Simulation summary

Crystal & Space group & Case & Method & Remark & Result \\
\hline
rutile TiO2 with 3 Ta for Ti and 1 Li for Ti in 16 formula units & - & lowest arrangement found, stress-free, space group Cm, the ideal rutile cell's axes a ≤ b & DFT-PBEsol & the same calculation in r2SCAN+rVV10 missed its lab check; the rutile cell can't hold a distortion that may lower it; functionals disagree on how polar it is; the cell is polar, so this may be a frozen ferroelectric's response; undoped rutile TiO2 comes out much too soft & soft-mode frequency ω$_s$ in the a direction 43 cm⁻¹; frequency of the soft mode polarized along b 43 cm⁻¹; soft-mode frequency (E ∥ c) 73 cm⁻¹; a-axis soft-mode contribution normalized to the a-axis ionic dielectric constant 0.33; proportion of the ionic dielectric response along b arising from the soft phonon 0.33; fraction of the c-axis ionic permittivity due to the soft mode 0.16 \\
bilayer of GaSe-type In2SSe (S-In-In-Se from the bottom) in AbbA CbbC stacking & - & stacking written from the bottom layer up, anion sites capitalized & rev-vdW-DF2 & not checked against measurements; sensitive to the choice of valence shells & ΔE w.r.t. AbbA BaaB stacking -6.37 meV per unit cell; vertical distance between the nearest atomic planes of adjacent layers 2.922 Å \\
polar o-ZrO$_2$ with 6.25% of the cations replaced by La and 1.56% of the O sites left vacant as compensation & - & in-plane lattice fixed to the polar phase's (001) plane at -3% biaxial strain, most stable orientation of this phase, one Zr$_{30}$La$_2$O$_{63}$ special quasirandom structure & DFT-PBEsol & not checked against measurements & smallest pseudocubic lattice constant 4.924 Å; b$_{pc}$ (a$_{pc}$ ≤ b$_{pc}$ ≤ c$_{pc}$) 5.126 Å; pseudocubic long-axis length 5.347 Å \\
oxygen at an interstitial site near the junction of monoclinic-phase HfO$_2$(001) and amorphous SiO$_2$ & - & distance to interface 1: 0.1 Å, in m-HfO$_2$, CN = 1 with O for charge +2, CN = 2 with Si for charge -2 & hybrid DFT (HSE06) & one site in one model; includes a wider rearrangement of the stack; the defect moves or rebonds away from this site; not converged with the cell's size; its depth differs with its charge; this method missed its lab check & E$_t$ − E$_V$ (+2/-1, m-HfO$_2$) 2.01 eV; E$_C$(m-HfO$_2$) − E(+2/-1) 3.67 eV; Fermi level above the amorphous SiO$_2$ VBM at which charge states +2 and -1 have equal formation energy 2.56 eV; trap depth below the conduction band of amorphous SiO$_2$, +2/-1 transition 4.92 eV \\
earliest intermediate in F⁻ cleavage of Si–Ge in the SiGe model cluster SiH$_2$(GeH$_3$)–GeH$_3$ (aqueous) & - & 6 further explicit waters, etchant at 1 mol/L, associative path; at this point: adduct & ωB97M-V/SMD//B3LYP-D4 & - & Si-Ge WBO (bond to leaving group) 0.96; IAO charge on the central Si atom 0.55 e; IAO-derived partial atomic charge on the Ge being displaced 0.18 e; Wiberg bond order of the new Si–F bond 0.27 \\
SnO$_2$ (amorphous) & - & one Ar atom, at one cell's bottleneck, in a ring of 5 Sn and 5 O atoms, centred 1.1 Å from the nearest atom of the undisturbed glass, closest contact Ar to O 2.54 Å, at the transition state & r²SCAN+rVV10 & a learned potential made the glass; bonds of the glass change; a lower path may be missing & Bader charge on Ar -0.03 e; maximum atomic displacement of the glass 1.92 Å; E$_{strain}$ (glass) 3.59 eV \\
amorphous Ga-Zn oxide (Ga:Zn = 1:2) & - & O atom (bonded to 1 Ga and 3 Zn at 1.87 to 2.18 Å) (the lower in coupling of 2 such), defect-free, quenched sample 4 & r²SCAN with semicore states & such values missed their lab check; a learned potential made the glass & C_Q (e²qQ/h) of ¹⁷O -2.48 MHz \\
CH$_3$ adsorbed on Al-terminated θ-CuAl$_2$(001) precovered with 3.3 dmap per nm² & - & 1.83 nm² cell, dmap: 1-dimethylamino-2-propoxide & RPBE//rev-vdW-DF2 & the same calculation in rev-vdW-DF2 missed its lab check on clean surfaces; the clean surface's cell may differ in width & adsorption energy penalty vs. the clean surface (positive = weaker binding) -0.26 eV \\
bixbyite indium sesquioxide & Ia$\bar{3}$ & zinc–gallium defect pair (Zn$_\text{In}$–Ga$_\text{In}$), charge 0, spin 1/2, on the In site with 6 O at a mean 2.18 Å and the In site with 6 O at a mean 2.19 Å, about C1 symmetry, nucleus: Ga with 6 O at 1.97 to 2.12 Å, part of the defect, 2.12 Å from the atom with the most spin & hybrid DFT (HSE06) & a lower, rearranged state exists; the isotropic part lacks core polarization & isotropic hf interaction constant a of ⁶⁹Ga -43.2 MHz; b(⁶⁹Ga) (axial hf term, A∥ = a + 2b) 0.69 MHz \\
ruthenium aluminide & Pm$\bar{3}$m & gallium diffusion via vacancies, replacing ruthenium, with a ruthenium-site vacancy as its partner & optB86b-vdW on r²SCAN geometries & not checked against measurements; an upper bound; activation energies built on it missed their lab check & migration barrier in all three dimensions 2.37 eV; peak energy of the highest impurity–vacancy exchange step, measured from the most strongly bound impurity–vacancy pair 2.08 eV \\
pristine Au(111) & - & ordered monolayer of the carboxylic acid C7H5F9O2 (R-COOH → RCOO* + ½ H2, R = 1H,1H,2H,2H-perfluorohexyl), areal density 3.43 nm⁻², 1-molecule supercell & rev-vdW-DF2 & this kind of calculation missed its lab check; such changes were mostly too negative; without the herringbone reconstruction & work-function modification Δϕ due to the coating 1.00 eV \\
gaseous OsF4 & - & name: osmium tetrafluoride & G0W0@ωB97X-D3(BJ)//ωB97X-D3(BJ) & not checked against measurements; a ground state's spin is unsure & ionisation energy of occupied level 7, counted from the highest, degenerate levels grouped 15.3 eV; ionisation energy of occupied level 8, counted from the highest, degenerate levels grouped 15.6 eV; ionisation energy of occupied level 9, counted from the highest, degenerate levels grouped 15.9 eV; ionisation energy of occupied level 10, counted from the highest, degenerate levels grouped 15.9 eV; ionisation energy of occupied level 11, counted from the highest, degenerate levels grouped 16.2 eV; ionisation energy of occupied level 12, counted from the highest, degenerate levels grouped 17.3 eV \\